DFT results

* subsurface N migration toward the (110) surface of Ta, from the preferred subsurface site in the top 2.15 Å to the preferred adsorption site, at 1.6 N atoms per nm²: RPBE on rescaled rev-vdW-DF2 geometries energy barrier for the entire pathway, neglecting zero-point vibrational energy 0.70 eV
* the gas-phase dissociative ionization e⁻ + HfF2(NH2) → HfF2⁺ + NH2 + 2 e⁻: r2SCAN-D4//ωB97X-D3(BJ) (remark: not checked against measurements) thermochemical onset at 0 K 12.03 eV
* H/Si(111) at a coverage of one H on each first-layer Si, reaction Si-H* + AlMe3 → Si-AlMe2* + CH4 (ligand exchange on a hydrogen-ended surface), cell area 1.15 nm²: HSE06-D3(BJ)//r2SCAN+rVV10 (remark: its k-points omit Γ, so the gap may be too wide) post-reaction slab LUMO (vs. vacuum, any volatile product removed) -3.20 eV
* gas-phase reaction WF3Cl3 → WF2Cl3 + F: r2SCAN-D4//PBE0-D3(BJ) reaction enthalpy for bond cleavage at 298 K 430.5 kJ mol⁻¹